Simulation summary

Q: What does scalar-relativistic CCSD(T) give for an isolated neutral Br–Sb atom pair (collision: head-on, energy: CM frame, electronic state: lowest found) (remark: not checked against measurements)?
A: The minimum internuclear distance at a collision energy of 1 eV is 1.973 angstrom, the minimum internuclear distance at a collision energy of 3 eV is 1.887 angstrom, the minimum internuclear distance at a collision energy of 10 eV is 1.711 angstrom, the minimum internuclear distance at a collision energy of 30 eV is 1.481 angstrom, the minimum internuclear distance at a collision energy of 100 eV is 1.183 angstrom and the minimum internuclear distance at a collision energy of 300 eV is 0.925 angstrom.

Q: What does scalar-relativistic CCSD(T) give for an isolated neutral He–Tc atom pair (collision: head-on, energy: CM frame, electronic state: lowest found) (remark: not checked against measurements)?
A: The minimum internuclear distance at a collision energy of 1000 eV is 0.2654 angstrom and the minimum internuclear distance at a collision energy of 3000 eV is 0.1491 angstrom.

Task: estimate the scalar-relativistic CCSD(T) result for an isolated pair of neutral N and Al atoms (lowest electronic state found, head-on collision, by centre-of-mass energy) (remark: not checked against measurements).
Answer: minimum internuclear distance at a collision energy of 1000 eV 0.2974 angstrom and minimum internuclear distance at a collision energy of 3000 eV 0.1675 angstrom

Task: estimate the scalar-relativistic PBE0 result for an isolated neutral Ni–Cs atom pair (collision: head-on, energy: CM frame, electronic state: lowest found) (remark: not checked against measurements).
Answer: minimum internuclear distance at a collision energy of 1 eV 1.916 angstrom, minimum internuclear distance at a collision energy of 3 eV 1.772 angstrom, minimum internuclear distance at a collision energy of 10 eV 1.566 angstrom, minimum internuclear distance at a collision energy of 30 eV 1.345 angstrom, minimum internuclear distance at a collision energy of 100 eV 1.089 angstrom and minimum internuclear distance at a collision energy of 300 eV 0.868 angstrom

Q: What does scalar-relativistic Hartree-Fock give for an isolated neutral S–Pd atom pair (collision: head-on, energy: CM frame, electronic state: lowest found) (remark: not checked against measurements)?
A: The minimum internuclear distance at a collision energy of 1000 eV is 0.552 angstrom and the minimum internuclear distance at a collision energy of 3000 eV is 0.3773 angstrom.

Task: estimate the scalar-relativistic r2SCAN result for an isolated neutral Ge–Sr atom pair (collision: head-on, energy: CM frame, electronic state: lowest found) (remark: not checked against measurements).
Answer: minimum internuclear distance at a collision energy of 1000 eV 0.613 angstrom and minimum internuclear distance at a collision energy of 3000 eV 0.4297 angstrom

Task: estimate the scalar-relativistic MP2 result for an isolated neutral Re–Bi atom pair (collision: head-on, energy: CM frame, electronic state: lowest found) (remark: not checked against measurements; lacks spin-orbit coupling, which matters here).
Answer: minimum internuclear distance at a collision energy of 1 eV 2.085 angstrom, minimum internuclear distance at a collision energy of 3 eV 2.006 angstrom, minimum internuclear distance at a collision energy of 10 eV 1.821 angstrom, minimum internuclear distance at a collision energy of 30 eV 1.601 angstrom and minimum internuclear distance at a collision energy of 100 eV 1.308 angstrom

Q: What does scalar-relativistic LDA give for an isolated pair of neutral Kr and Zr atoms (lowest electronic state found, head-on collision, by centre-of-mass energy) (remark: not checked against measurements)?
A: The minimum internuclear distance at a collision energy of 1 eV is 2.248 angstrom, the minimum internuclear distance at a collision energy of 3 eV is 2.034 angstrom, the minimum internuclear distance at a collision energy of 10 eV is 1.757 angstrom, the minimum internuclear distance at a collision energy of 30 eV is 1.476 angstrom, the minimum internuclear distance at a collision energy of 100 eV is 1.167 angstrom and the minimum internuclear distance at a collision energy of 300 eV is 0.891 angstrom.

Task: estimate the scalar-relativistic r2SCAN result for an isolated pair of neutral Br and Hg atoms (lowest electronic state found, head-on collision, by centre-of-mass energy) (remark: not checked against measurements).
Answer: minimum internuclear distance at a collision energy of 1 eV 2.035 angstrom, minimum internuclear distance at a collision energy of 3 eV 1.910 angstrom, minimum internuclear distance at a collision energy of 10 eV 1.703 angstrom, minimum internuclear distance at a collision energy of 30 eV 1.468 angstrom, minimum internuclear distance at a collision energy of 100 eV 1.191 angstrom and minimum internuclear distance at a collision energy of 300 eV 0.951 angstrom

Q: What does scalar-relativistic LDA give for an isolated neutral Be–Ir atom pair (collision: head-on, energy: CM frame, electronic state: lowest found) (remark: not checked against measurements)?
A: The minimum internuclear distance at a collision energy of 300 eV is 0.582 angstrom, the minimum internuclear distance at a collision energy of 1000 eV is 0.3907 angstrom and the minimum internuclear distance at a collision energy of 3000 eV is 0.2505 angstrom.

Task: estimate the scalar-relativistic ωB97M-V result for an isolated neutral Cl–Co atom pair (collision: head-on, energy: CM frame, electronic state: lowest found) (remark: not checked against measurements).
Answer: minimum internuclear distance at a collision energy of 1 eV 1.565 angstrom, minimum internuclear distance at a collision energy of 3 eV 1.499 angstrom, minimum internuclear distance at a collision energy of 10 eV 1.349 angstrom, minimum internuclear distance at a collision energy of 30 eV 1.142 angstrom, minimum internuclear distance at a collision energy of 100 eV 0.885 angstrom and minimum internuclear distance at a collision energy of 300 eV 0.687 angstrom

Q: What does scalar-relativistic CCSD(T) give for an isolated neutral Sr–Cd atom pair (collision: head-on, energy: CM frame, electronic state: lowest found) (remark: not checked against measurements; less sure, as one determinant describes the pair poorly)?
A: The minimum internuclear distance at a collision energy of 30 eV is 1.514 angstrom.